DFT results

Task: estimate the r2SCAN+rVV10 result for wurtzite-type AlN with ytterbium substituted on 16.7% of the cation sites (stress-free, one quasi-random Al40Yb8N48 cell).
Answer: cell volume normalised by the number of cation sites 22.57 Å^3, axial ratio 1.573 and average internal structural parameter u 0.3868

Task: estimate the r²SCAN result for P on Al's site in alpha-Al2O3 in R-3c (neutral).
Answer: P off-site displacement Δr 0.27 angstrom

Task: estimate the ωB97M-V//ωB97X-D3(BJ) result for the gas-phase dissociative ionization e⁻ + MoH2F4 → MoH2F3⁺ (rearranged) + F + 2 e⁻ (remark: not checked against measurements).
Answer: thermochemical onset at 0 K 12.34 eV

Task: estimate the r²SCAN result for an O atom (bonded to 1 In, 1 Ga and 2 Zn; 3.50 Å from the defect) at interstitial H (charge -1; as a hydroxyl; nearest metals Zn at 2.4 Å, Zn at 2.6 Å, Zn at 2.6 Å, Ga at 2.7 Å and In at 2.7 Å) in amorphous indium gallium zinc oxide with an atomic ratio of In:Ga:Zn = 1:1:4 (remark: such values missed their lab check; a learned potential made the glass; the structure isn't a minimum in HSE06; it may ionize in a larger cell; metals trap two of the electrons, and in HSE06 such forms are almost never as stable as charge +1).
Answer: ¹⁷O C_Q -2.67 MHz and η (EFG) 0.23